First-principles data

HfO2 (Pca21), Y on Hf's site next to Y on Hf's site, charge -1, spin 1/2, about C1 symmetry, nucleus: O with 3 Hf at 2.05 to 2.28 Å, 2.37 Å from the atom with the most spin
functional: DD-PBE0 on HSE06 geometries
remark: this charge is never the stable one; the electron may be partly the host's own
isotropic ¹⁷O hyperfine constant A_iso: -34.3 MHz
¹⁷O anisotropic HFCC A_aniso (A∥ = A_iso + 2A_aniso): -43.0 MHz
CQ(¹⁷O): -4.19 MHz
local spin population from Voronoi analysis: 0.261 electrons

monoclinic zirconia (No. 14), scandium-niobium pair (Sc_Zr–Nb_Zr), charge +1, spin 1/2, about C1 symmetry, nucleus: O with 2 Zr at 2.05 Å and 1 Sc at 2.14 Å, 2.7 Å from the atom with the most spin
functional: r2SCAN on HSE06 geometries
remark: a lower, rearranged state exists; in a test radical the isotropic part was over 25% off the all-electron value
isotropic ¹⁷O hyperfine constant A_iso: -11.5 MHz
¹⁷O anisotropic HFCC A_aniso (A∥ = A_iso + 2A_aniso): -11.8 MHz